Cs$_2$RbScF$_6$, thin (110)-oriented layer, about 13 Å thick (on the ordered crystal's own axes), with Cl for the outermost F / r²SCAN / computed smallest direct gap: 4.122 eV